DFT results

Formula	System	Method	Remark	Average bond length of 3-fold coordinated O at the negative polar surface [Å]	Mean net atomic charge from Bader analysis for oxygen bonded to 3 cations on the face at the negative end of the polarisation [e]
(0001) slab in vacuum with 6 cation layers cleaved from bulk wurtzite ZnO (space group P6_3mc)	2×2 cell, with 1 × (O²⁻ added on the positive face and O²⁻ taken off on the negative face) per 36 Å² cell	r²SCAN+rVV10	not checked against measurements	1.87	-1.20